Ru-Ni-Cu-Al compound RuNiCu8Al2 (space group P3m1, No. 156), Pt atom occupying a Ni lattice site, sublattice concentration 1/4
functional: r2SCAN+rVV10
energy of substitution: -0.3 eV

Au5Ga2Ge2 (gold gallium germanide) (space group C2/m, No. 12), Si atom occupying a Ga lattice site, sublattice concentration 1/6
functional: HSE06
energy of substitution: 0.8 eV

La-Co-Al compound LaCo4Al (space group P-6m2, No. 187), Ge atom occupying an Al lattice site, sublattice concentration 1/6
functional: r2SCAN
energy of substitution: -0.2 eV

BaSr2Ag6 (space group P6/mmm), Li substituting for Ag, 1 in 18
functional: SevenNet-l3i5 (machine-learned potential)
energy of substitution: 0.2 eV

Ir7Ga (space group Fm-3m), Hg substituting for Ga, 1 in 4
functional: PET-MAD-S 1.6 (machine-learned potential)
energy of substitution: 2.3 eV

Bi2Si2O7 (space group C2/m, No. 12), Sn atom occupying a Si lattice site, sublattice concentration 1/6
functional: LDA
remark: doubtful: it includes the strain energy of another functional's geometry
energy of substitution: 5.0 eV

GdAlO3 perovskite (space group Pnma), Ge substituting for Al, 1 in 8
functional: r2SCAN
remark: doubtful: it includes the strain energy of another functional's geometry
energy of substitution: 6.8 eV

U-Ru-Sn compound U2Ru2Sn (space group P4/mbm, No. 127), Zn atom occupying a Sn lattice site, sublattice concentration 1/6
functional: r2SCAN
energy of substitution: 0.8 eV

Ca-Pt-In compound Ca3Pt2In3 (space group P31m, No. 157), Pd atom occupying a Pt lattice site, sublattice concentration 1/6
functional: r2SCAN+rVV10+SOC
energy of substitution: 0.3 eV

Ga2S2Te, Bi substituting for Te in a sheet, 1 in 12
functional: r2SCAN
energy of substitution: 0.1 eV

pyrite-type PbO2 (space group Pa-3, No. 205), Ag atom occupying a Pb lattice site, sublattice concentration 1/8
functional: r2SCAN
energy of substitution: 4.4 eV

D022 NbPd3 (space group I4/mmm, No. 139), Au atom occupying a Pd lattice site (site 1 of 2), sublattice concentration 1/27
functional: HSE06
energy of substitution: 0.6 eV

Hf3Ni4As4 (hafnium nickel arsenide) (space group P1, No. 1), Sn atom occupying an As lattice site (site 1 of 4), sublattice concentration 1/12
functional: r2SCAN
energy of substitution: 1.3 eV

Sn3Ge13 (space group Cm), Al substituting for Sn (site 3 of 3), 1 in 6
functional: PET-MAD-S 1.6 (machine-learned potential)
energy of substitution: -0.3 eV

Pb3O4 (lead oxide) (space group P4_2/mbc, No. 135), Fe atom occupying a Pb lattice site (3-fold site), sublattice concentration 1/12
functional: HSE06
remark: doubtful: it includes the strain energy of another functional's geometry
energy of substitution: -0.5 eV

Pb7STe6 (space group P-1), Al substituting for Pb (site 4 of 4), 1 in 14
functional: PBEsol
energy of substitution: 0.4 eV

Sr4IrO6 (strontium iridium oxide) (space group R-3c, No. 167), Te atom occupying an Ir lattice site, sublattice concentration 1/4
functional: r2SCAN+rVV10
remark: doubtful: it includes the strain energy of another functional's geometry
energy of substitution: -1.0 eV

HgZn6Te7 (mercury zinc telluride) (space group P1, No. 1), As atom occupying a Te lattice site (site 1 of 7), sublattice concentration 1/14
functional: r2SCAN+SOC
remark: doubtful: it includes the strain energy of another functional's geometry
energy of substitution: 0.9 eV

TiVRu (space group I4mm), W substituting for Ti, 1 in 9
functional: optB88-vdW
remark: doubtful: it includes the strain energy of another functional's geometry
energy of substitution: 0.8 eV

La2InGe2 (lanthanum indium germanide) (space group P4/mbm, No. 127), Ga atom occupying an In lattice site, sublattice concentration 1/6
functional: r2SCAN+SOC
remark: doubtful: it includes the strain energy of another functional's geometry
energy of substitution: 0.3 eV

tungstenite (WS2) (space group P6_3/mmc, No. 194), Zr atom occupying a W lattice site, sublattice concentration 1/8
functional: LDA
remark: doubtful: it includes the strain energy of another functional's geometry
energy of substitution: -0.3 eV

NbWV2S8 (niobium tungsten vanadium sulfide) (space group Imm2, No. 44), P atom occupying a S lattice site (site 2 of 4), sublattice concentration 1/16
functional: r2SCAN
remark: doubtful: it includes the strain energy of another functional's geometry
energy of substitution: 1.4 eV

ScIn2Al2N5 (scandium indium aluminum nitride) (space group Imm2, No. 44), B atom occupying an Al lattice site, sublattice concentration 1/10
functional: r2SCAN+rVV10
energy of substitution: 2.8 eV

Zn3V2O8 (space group Cmce), Hf substituting for V, 1 in 4
functional: HSE06
remark: doubtful: it includes the strain energy of another functional's geometry
energy of substitution: 0.7 eV

Cu2ZnSnSe4 (copper zinc tin selenide) (space group I-42m, No. 121), Re atom occupying a Sn lattice site, sublattice concentration 1/5
functional: optB88-vdW
remark: doubtful: it includes the strain energy of another functional's geometry
energy of substitution: 2.4 eV

ScRh3Si7 (space group R-3c), Zn substituting for Si (9-fold site), 1 in 28
functional: r2SCAN
energy of substitution: 0.1 eV

Pb4SSeTe2 (space group R-3m, No. 166), P atom occupying a Se lattice site, sublattice concentration 1/4
functional: r2SCAN+rVV10
energy of substitution: 1.9 eV

In4GaAl2N7 (indium gallium aluminum nitride) (space group Cm, No. 8), Hg atom occupying an In lattice site (site 1 of 4), sublattice concentration 1/8
functional: LDA
remark: doubtful: it includes the strain energy of another functional's geometry
energy of substitution: 3.2 eV

Sr2Fe3O3S2 (space group Pbam), Bi substituting for S, 1 in 8
functional: LDA
remark: doubtful: it includes the strain energy of another functional's geometry
energy of substitution: 3.6 eV

rock-salt MgSe (space group Fm-3m, No. 225), Te atom occupying a Se lattice site, sublattice concentration 1/27
functional: HSE06
remark: doubtful: it includes the strain energy of another functional's geometry
energy of substitution: 1.1 eV

B2 NiAl (space group Pm-3m, No. 221), Pt atom occupying an Al lattice site, sublattice concentration 1/16
functional: AM05
remark: doubtful: it includes the strain energy of another functional's geometry
energy of substitution: 0.6 eV

SrLa2SnO6 (strontium lanthanum tin oxide) (space group P2_1/c, No. 14), Nb atom occupying a Sn lattice site, sublattice concentration 1/4
functional: BLYP
remark: doubtful: it includes the strain energy of another functional's geometry
energy of substitution: -3.9 eV